First-principles data

| crystal | case | theory | remark | ¹³C hyperfine tensor eigenvalue with the smallest absolute value [MHz] | intermediate-magnitude principal value of the ¹³C hyperfine tensor [MHz] | largest-magnitude principal component of the carbon-13 HFC tensor [MHz] | part of the ¹³C hyperfine constant a_iso due to core-electron spin polarization [MHz] |
|---|---|---|---|---|---|---|---|
| diamond (carbon) | O_C–Mg_C center, charge 0, spin 1, about Cs symmetry, nucleus: C with 3 C at 1.48 to 1.51 Å and 1 Mg at 1.83 Å, 3.23 Å from the atom with the most spin, mean of 2 alike | HSE06 | the ground state is unsure | 3.46 | 3.83 | 25.7 | -8.36 |